crystal  symmetry  system  method  remark  result
hydroxylated (-111) surface of monoclinic ZrO₂, with 4.5 bridging OH groups per nm²  -  reaction Ru(tmm)(CO)3 → Ru(tmm)(CO)2* + CO (Ru(tmm)(CO)3 = tricarbonyl(trimethylenemethane)ruthenium), 1.33 nm² slab cell, gas phase at 10 Pa  transition-state theory on r2SCAN+rVV10  this method missed its lab check on sticking probabilities  k_B T² d ln k/dT for the reaction from the adsorbed state at 250 °C 1.47 eV; log10 of the pre-exponential factor for the reaction from the adsorbed state in s⁻¹ at 250 °C 12.7; log10 of the forward rate constant from the adsorbed state (s⁻¹) at 250 °C -1.4; log10(k_−1/s⁻¹) for the reverse step at 250 °C 9.6; log10 of the reaction probability per surface collision at 250 °C -12.3
amorphous SiO₂ slab terminated with OH at an areal density of 4.1 nm⁻²  -  etch step (*O)3SiCl + HCl(g) + H2O(g) → (*O)2SiCl2 + *OH + H2O(g) (HCl breaking the Si-O back bond, with H2O as the proton's relay), initial d(Si-O) = 1.60, 1.62, 1.64 Å and d(Si-Cl) = 2.04 Å at the reacting Si, 1.64 Å bond broken, cell area 1.45 nm²  r2SCAN+rVV10  one patch of a glass that a learned potential made; one site of one small amorphous model; the reference surface relaxed to a lower form; the surface is metastable, as it has a lower form  ΔE_ZPE, adsorbed reactant to TS 0.01 eV; zero-point energy correction to the TS energy with respect to the isolated reactants 0.15 eV; ΔZPE for co-adsorption of both molecules prior to reaction 0.14 eV; zero-point vibrational energy (ZPVE) correction to the reaction energy, with reactants and products at infinite separation 0.09 eV
K atom dissolved interstitially in amorphous Ta₄N₅  -  relaxed from the largest voids, site-averaged  RPBE on r2SCAN geometries  the same calculation in r2SCAN missed its lab check; a learned potential made the glass; single hops understate the barrier to diffusion  smallest single-jump activation barrier 3.45 eV; solution energy at the saddle point of the lowest-barrier hop, relative to bulk K 4.89 eV
a free-standing (110) film of 6 cation layers cut from tetragonal (P42/nmc) Hf0.5Zr0.5O2  -  indexed on a 3.6 × 3.6 × 5.2 Å cell, Hf and Zr in alternate planes, with 1 HCl taken up on each face per 26 Å² cell  r2SCAN on r2SCAN+rVV10 geometries  not checked against measurements  ΔE_bulk of the parent phase relative to the m-phase (P21/c) 114.1 meV per cation
monoclinic HfO2  P21/c  interstitial C, net spin 1 μB at charge +3 and 0 μB at charge +2, in a metastable form at charge +3  HSE06 + one-dimensional multiphonon theory  one charge is never the lowest (negative U); the host also self-traps holes; the repulsion is overstated; such values missed their lab check badly, and real capture can be far faster  direct nonradiative multiphonon hole capture cross section at T = 300 K, initial charge state +2 2.4e-20 cm²; direct nonradiative multiphonon hole capture cross section at T = 150 K, initial charge state +2 5.2e-22 cm²; direct nonradiative multiphonon hole capture cross section at T = 450 K, initial charge state +2 1.5e-19 cm²; direct multiphonon hole capture coefficient at 300 K for the defect in charge state +2 1.6e-13 cm³/s; activation energy of the hole capture cross section near 300 K for charge state +2 0.13 eV
Si-site N in free-standing WSi₂N₄ single layer  -  -  rev-vdW-DF2  such values missed their lab check  acceptor level (1-/0) above E_v 0.63 eV; acceptor level (1-/0) below E_c 1.44 eV; Fermi-level position of the 0/-1 charge-state transition, with the vacuum level as zero -4.71 eV
SiI₃CH₃/TiSi(210) adsorption system (Si-terminated surface, crystal axes chosen so that b < c < a)  -  -  rev-vdW-DF2  this method missed its lab check; an adsorbate has partly split; some starts fell apart, so it may be short-lived  E_ad (negative = bound) -1.98 eV; ΔE_form (ref. CH₄(g), SiH₄(g), HI(g), H₂(g)) -3.94 eV
cubic diamond (carbon)  -  substitutional Ru impurity (RuC), net spin moment: 0 μB for charge 0, 1 μB for charge -1  r2SCAN meta-GGA  one charge would lose its carrier to a band; such values missed their lab check  free-to-bound emission linewidth at 0 K (hole capture in charge state -1) 0.25 eV
In-Ga-Zn oxide (amorphous, 2:1:1 metal atomic ratio)  -  In atom (bonded to 4 O; 3.33 Å from the defect) at an O vacancy (charge +2; the missing O was bonded to 3 In and 1 Zn; nearest metals In at 2.2 Å, In at 2.6 Å, Zn at 2.7 Å, In at 2.7 Å and In at 3.3 Å)  r2SCAN meta-GGA  such values missed their lab check, which had only other elements; a learned potential made the glass; includes a lasting rearrangement of the glass  C_Q(¹¹⁵In) -245 MHz; asymmetry parameter of the nuclear quadrupole interaction 0.77
β-Ga2O3  C2/m  Mn on Ga's site, charge 0, spin 2, on the Ga site with 6 O at a mean 2.00 Å, about C1 symmetry, nucleus: O with 3 Ga at 1.84 to 2.03 Å and 1 Mn at 2.21 Å, 2.21 Å from the atom with the most spin  r2SCAN on HSE06 geometries  the sign means little, as η is near 1  C_Q(¹⁷O) 2.95 MHz
hafnon (hafnium silicate)  -  Si vacancy (VSi), charge -3, spin 1/2, about Cs symmetry, nucleus: Si with 4 O at 1.62 to 1.63 Å, 3.73 Å from the atom with the most spin  HSE06 hybrid DFT  this charge is never the stable one; the isotropic part lacks core polarization  ²⁹Si Fermi contact term -25.9 MHz; ²⁹Si dipolar hyperfine coupling T (A∥ = a_iso + 2T) -2.82 MHz
reaction 2 Ru(CO)5(g) + 3 SiH4(g) → Ru2Si3(s) + 10 CO(g) + 6 H2(g)  -  -  r2SCAN+rVV10//rev-vdW-DF2  this method missed its lab check, putting depositions too far uphill  electronic energy change of the reaction, ΔE 3.58 eV; ΔG_rxn (200 °C, each gas at 1 bar) -3.79 eV; ΔG_rxn (300 °C, each gas at 1 bar) -5.18 eV; ΔG_rxn (400 °C, each gas at 1 bar) -6.57 eV
bare Ru(0001) versus 4H-SiC(0001), with one OH on each top Si atom  -  initial uptake of RuO4 with no inhibitor, precursor partial pressure 10 Pa  transition-state theory on r2SCAN+rVV10 (no better than guessing on published processes)  this method missed its lab check on sticking probabilities; first steps on ideal surfaces, not a film's selectivity; the limits are for a further step that takes 1 s or no time; this approach missed its lab check on selectivity; uptake on Ru(0001) may be too high; uptake on hydroxylated SiC is rough  lower-bound log₁₀ uptake-rate ratio, Ru(0001)/hydroxylated SiC, at 150 °C 15.4; lower-bound log₁₀ uptake-rate ratio, Ru(0001)/hydroxylated SiC, at 250 °C 13.1; lower-bound log₁₀ uptake-rate ratio, Ru(0001)/hydroxylated SiC, at 350 °C 11.6; upper limit of lg of the ratio of uptake rates, Ru(0001) over hydroxylated SiC, at 150 °C 26.3; upper limit of lg of the ratio of uptake rates, Ru(0001) over hydroxylated SiC, at 250 °C 24.5; upper limit of lg of the ratio of uptake rates, Ru(0001) over hydroxylated SiC, at 350 °C 23.2
dissociative electron ionisation of an isolated CH₂FCl molecule giving neutral CHFCl, H⁺ and 2 outgoing electrons  -  -  ωB97M-V//ωB97X-D3(BJ)  -  thermodynamic threshold energy at 0 K 17.64 eV
dissociation of adsorbed CH₃CH₂CH₂CH into adsorbed CH₃CH₂CH₂C and H on the Al/Ir-terminated IrAl(110) surface  -  -  optB88-vdW//rev-vdW-DF2  the same calculation in rev-vdW-DF2 missed its lab check  activation energy (E_a) relative to the adsorbed reactant state 0.61 eV
W(110) (clean surface)  -  reaction HfCp(NMe2)3 → Hf(C5H5)(NMe2)2* + NMe2* (HfCp(NMe2)3 = (cyclopentadienyl)tris(dimethylamido)hafnium) at a full inhibitor layer of pyridine (bound by pyridine → C5H4N* + ½ H2; 4.7 per nm²), 1.48 nm² slab cell, gas phase at 10 Pa  transition-state theory on r2SCAN+rVV10  not checked against measurements; from a constrained structure, not a true saddle; the final products' energy is unknown; with estimated vibrations  log₁₀ of the net reaction rate per surface site (s⁻¹) at 150 °C, side reactions ignored -63.0; log₁₀ of the net reaction rate per surface site (s⁻¹) at 250 °C, side reactions ignored -52.3; log₁₀ of the net reaction rate per surface site (s⁻¹) at 350 °C, side reactions ignored -45.0